Formula, Space group, Functional, Imaginary part of the interband dielectric function at 3 eV, Imaginary part of the interband dielectric function at 5 eV
Sc2RhGeSi, "C2/m, No. 12", DFT-r2SCAN, 14, 9.9